{"formula": "α-quartz silica", "case": "complex of a germanium substitutional on silicon and a sulfur substitutional on oxygen, charge +1, spin 1/2, about C1 symmetry, nucleus: S with 1 Si at 2.18 Å and 1 Ge at 2.25 Å, part of the defect and with the most spin", "xc": "r²SCAN on HSE06 geometries", "³³S quadrupolar coupling constant C_Q [MHz]": -26.8, "integrated spin magnetization in the atom's Voronoi volume [electrons]": 0.781}
{"formula": "diamond cubic silicon", "case": "complex of sulfur on a lattice site and zinc on a lattice site, charge +1, spin 1/2, about Cs symmetry, nucleus: S with 3 Si at 2.34 to 2.35 Å and 1 Zn at 2.59 Å, part of the defect, 4.03 Å from the atom with the most spin", "xc": "hybrid DFT (HSE06)", "remark": "probably depends on the cell's size", "³³S quadrupolar coupling constant C_Q [MHz]": 17.2, "η_Q": 0.01, "integrated spin magnetization in the atom's Voronoi volume [electrons]": 0.005, "p-projected spin magnetization within the atom's PAW sphere [electrons]": 0.002, "integrated d spin density inside the atomic PAW sphere [electrons]": 0.001}
{"formula": "β-gallium oxide", "sg": "C2/m", "case": "complex of a sulfur substitutional on oxygen and a vacancy on the oxygen sublattice, charge +1, spin 1/2, on the O site with 3 Ga at a mean 1.91 Å and the O site with 3 Ga at a mean 1.91 Å, about C1 symmetry, nucleus: S with 3 Ga at 2.19 to 2.37 Å, part of the defect, 2.78 Å from the atom with the most spin", "xc": "PBEsol on HSE06 geometries", "remark": "this charge is never the stable one", "³³S quadrupolar coupling constant C_Q [MHz]": 6.54, "integrated spin magnetization in the atom's Voronoi volume [electrons]": 0.077}
{"formula": "4H-silicon carbide", "sg": "P63mc", "case": "complex of a sulfur substitutional on carbon and a vacancy on the carbon sublattice, 4H polytype, charge +1, spin 1/2, on the hexagonal site of C and the quasi-cubic site of C, about Cs symmetry, nucleus: S with 4 Si at 2.15 to 2.44 Å, part of the defect, 3.48 Å from the atom with the most spin", "xc": "PBEsol on HSE06 geometries", "³³S quadrupolar coupling constant C_Q [MHz]": 7.26, "integrated spin magnetization in the atom's Voronoi volume [electrons]": 0.002}